Simulation summary

## bare Ge(100), with buckled dimers (p(2×2)), reaction Hf(NEtMe)4 → Hf(NEtMe)3* + NEtMe* (dissociative adsorption), A = 1.28 nm² per surface cell
r2SCAN+rVV10 results
formed Hf-Ge bond length in the final state (FS): 2.78 Å
formed N-Ge bond length in the final state (FS): 1.88 Å